First-principles data

Formula & Case & Method & Remark & Thermodynamic transition level (0/-1) with respect to the valence band maximum of orthorhombic Hf0.5Zr0.5O2 [eV] & Trap depth ε(0/-1) below the o-Hf0.5Zr0.5O2 CBM [eV] & Fermi level above the amorphous SiO2 VBM at which charge states 0 and -1 have equal formation energy [eV] & E_CBM(a-SiO2) − ε(0/-1) [eV] & Thermodynamic transition level (-1/-2) with respect to the valence band maximum of orthorhombic Hf0.5Zr0.5O2 [eV] & Trap depth ε(-1/-2) below the o-Hf0.5Zr0.5O2 CBM [eV] \\
\hline
Si on Hf's site near the interface of orthorhombic Hf0.5Zr0.5O2(100) on amorphous SiO2 & 0.1 Å into the amorphous SiO2 from interface 1, at a site bonded to 6 O & HSE06 hybrid DFT & one site in one model; a metastable level; includes a wider rearrangement of the stack; not converged with the cell's size; this method missed its lab check & 5.50 & 0.06 & 6.06 & 1.41 & 4.59 & 0.97 \\